Simulation summary

| Compound | Symmetry | Functional | Shear modulus [GPa] | Young's modulus [GPa] |
|---|---|---|---|---|
| tetragonal BaSr₂La₂ThTe₆ | P4̄m2 | r2SCAN+rVV10 | 25 | 65 |